Calculated properties

We ran transition-state theory on optB88-vdW//r2SCAN+rVV10 on the reaction MoCl5 → MoCl4* + Cl* at a full inhibitor layer of ethanol (bound by EtOH → C2H5O* + ½ H2; 6.7 per nm²) on bare TiN(100) (1.78 nm² cell, gas at 10 Pa) (remark: not checked against measurements; a product has no bond to the surface, and might desorb; an unconfirmed saddle; each molecule is taken to wait as the bound ion; with estimated vibrations) and found that its log10 k$_r$ (reverse reaction, k$_r$ in s⁻¹) at 400 °C is 5.2.

When the reaction O-[C8H11O2Si]* + HfCl4 → O-HfCl3* + [C8H11O2Si]Cl at a full inhibitor layer of trimethoxy(phenyl)silane (bound by SiPh(OMe)3 + H* → SiC8H11O2* + CH4O; 2.1 per nm²) on amorphous SiO$_2$ with 4.1 OH per 100 Å² of surface (in-plane cell area 1.45 nm²) is calculated with HSE06-D3(BJ)//r2SCAN+rVV10 (remark: not checked against measurements; one patch of a glass that a learned potential made; the slab has a lower form), the transition-state energy relative to the separated reactants is 1.20 eV, the activation barrier from the adsorbed state is 2.60 eV, the adsorbed-product state energy with respect to the isolated reactants is 0.12 eV and the reaction energy to the fully separated products, referenced to the separated reactants is 0.80 eV.

We ran r2SCAN meta-GGA on the W-O pair (W on Al's site and interstitial O) in Al (space group Fm-3m) (108-site supercell, 2.18 Å apart, sharing no host neighbours, O beside 3 Al) (remark: not checked against measurements) and found that its binding energy E$_b$ (positive values indicate an attractive interaction) is -0.805 eV.

We ran r2SCAN meta-GGA on a N vacancy next to an As-on-N substitution in alpha-GaN (ground-state configuration in each charge state) (remark: not checked against measurements) and found that its algebraically smallest eigenvalue of P$_{ij}$, the elastic dipole tensor, in the -1 charge state with E$_F$ at the valence-band edge (positive if the crystal expands) is 8.1 eV, its elastic dipole P$_{mid}$ (intermediate eigenvalue, positive for outward expansion of the crystal), charge -1, E$_F$ = VBM is 15.1 eV and its P$_{max}$(q = -1, E$_F$ = E$_{VBM}$), largest eigenvalue of the elastic dipole tensor (positive = expansion) is 32.7 eV.

When the reaction O-H* + MoOCl4 → O-MoOCl3* + HCl at a full inhibitor layer of acetic acid (bound by AcOH + OH* → C2H3O2* + H2O; 5.4 per nm²) on amorphous Al$_2$O$_3$ with 7.2 OH per 100 Å² of surface (1.11 nm² surface unit cell, gas-phase pressure of 10 Pa) is calculated with transition-state theory on r2SCAN+rVV10 (remark: not checked against measurements; one patch of a glass that a learned potential made; the reference layer relaxed to a lower form; the slab has a lower form; with estimated vibrations), the log10 k$_{des}$ (k$_{des}$ in s⁻¹) for the gaseous product at 400 °C is 12.5 and the log10 of the reaction probability per impingement at T = 400 °C is -19.7.

When the 12-formula-unit anatase TiO$_2$ cell containing 2 Al_Ti and 1 oxygen vacancy (V_O) (single quasi-random supercell, zero stress) is calculated with HSE06 on r2SCAN+rVV10 geometries (remark: the same calculation in r2SCAN+rVV10 missed its lab check; these methods wrongly put other TiO2 phases below rutile), the ΔE$_{tot}$ w.r.t. the rutile-type phase is -104.6 meV per formula unit.

When Si-O bond breaking by F⁻(aq) in SiO$_2$ modeled as a Si(OH)F$_2$-OSiH$_3$ cluster (associative pathway, 6 additional explicit waters, etchant concentration 1 mol/L) is calculated with ωB97M-V/SMD//B3LYP-D4 (remark: this method missed its lab check; in ωB97M-V/SMD it lies below a neighboring minimum, so is no barrier from that side), the activation free energy from the separated reactants to the first transition state (Si–F bond formation) at 25 °C is 4.6 kJ/mol, the free energy of the H-transfer transition state TS3 relative to the isolated reactants at 25 °C is 23.0 kJ/mol and the Gibbs free energy of the fourth transition state (H transfer) relative to the separated reactants at 25 °C is 25.6 kJ/mol.

We ran rev-vdW-DF2 on the reaction CNH* → NH* + C* on Ru/Si-terminated CsCl-type RuSi(110) (remark: not checked against measurements) and found that its energy of reaction with all species adsorbed separately is 0.13 eV.

We ran PBE0-D3(BJ) on the gas-phase reaction GeMe3(O2CH) → GeMe3 + O2CH and found that its smallest Ge-O interatomic distance to the leaving ligand in the reactant is 1.858 Å, its largest Ge-O separation between the centre and the leaving ligand in the reactant is 2.957 Å, its Σ(Wiberg-Mayer bond orders) to the leaving ligand is 0.66, its relaxed force constant of the cleaved bond, before cleavage is 250 N/m, its net Bader charge on the leaving group in the reactant is -0.72 e and its bond snapping energy (electronic, unrelaxed fragments) is 457 kJ/mol.

When an O atom (bonded to 1 In and 3 Zn at 1.98 to 2.14 Å) in underdense amorphous InGaZnO$_4$ of density 4.75 g/cm³ (melt-quench model no. 8, without defects) is calculated with r2SCAN with semicore states (remark: such values missed their lab check; a learned potential made the glass), the ¹⁷O QCC (C_Q) is 3.27 MHz.

We ran scalar-relativistic CCSD(T) on an isolated pair of neutral B and Hf atoms (lowest electronic state found, relative to the separate atoms) (remark: not checked against measurements; lacks spin-orbit coupling, which matters here) and found that its E$_{int}$ at R = 1.5 Å is 2.061 eV and its E$_{int}$ at R = 1.8 Å is -1.474 eV.

When the reaction CH3C(C)(CH3)NH2* → CH3C(C)(CH2)NH2* + H* on Co(0001) is calculated with harmonic transition-state theory on optB88-vdW//rev-vdW-DF2 (remark: the same calculation in rev-vdW-DF2 missed its lab check on barriers; the barrier may be too low, as DFT didn't follow the whole path), the base-10 logarithm of the forward reaction rate constant in s⁻¹ at 200 °C is 0.4, the base-10 logarithm of the forward reaction rate constant in s⁻¹ at 300 °C is 2.5, the base-10 logarithm of the forward reaction rate constant in s⁻¹ at 400 °C is 4.0 and the 300 °C reverse rate constant per site at unit coverages, log10(k/s⁻¹) is 5.6.

We ran r2SCAN meta-GGA on an O atom (bonded to 3 In and 1 Ga; 3.43 Å from the defect) at interstitial H (charge +1; as a hydroxyl; nearest metals In at 2.5 Å, Ga at 2.7 Å, In at 2.7 Å, In at 2.8 Å and In at 3.1 Å) in amorphous In-Ga-Zn-O (In:Ga:Zn = 2:1:1) (remark: not checked against measurements; a learned potential made the glass; without the cell's charged background, about 0.2 eV higher per unit of positive charge; with the core hole its sign may differ) and found that its O 1s BE shift (initial state only) vs. mean O BE of the defect-free film is 0.00 eV and its ΔE$_B$(O 1s, initial state) with respect to the same site in the defect-free cell is 0.04 eV.

When an Al self-interstitial in Ru$_2$Al$_3$ (space group I4/mmm) is calculated with GGA-PBEsol (remark: the same calculation in r2SCAN missed its lab check on diffusion in compounds; a lower path may exist; uses lower magnetic states in which it wasn't relaxed), the E$_m$ along c is 1.84 eV and the c-axis diffusion activation energy Q, E$_f$ + E$_m$, stoichiometric composition at 300 °C is 6.98 eV.

When the gas-phase reaction RuO4 + Si(OH)3(Si(OH)3) → RuO2(OSi(OH)3)2 (second reactant: a molecular model of an oxygen vacancy, which is an Si-Si bond; surface modeled: silica) is calculated with ωB97X-D3(BJ), the Hirshfeld partial charge on Ru in the reaction product is 0.93 e and the net atomic charge on the product's reaction-site Si from Hirshfeld population analysis is 0.55 e.

When the formation of the C$_2$H$_4$⁺/Ni(CO)$_2$⁻ ion pair in electron collisions with free Ni(C$_2$H$_4$)(CO)$_2$ molecules is calculated with ωB97M-V//ωB97X-D3(BJ) (remark: not checked against measurements; the double hybrid and the other functionals disagree), the thermodynamic threshold (T = 0 K) is 11.13 eV.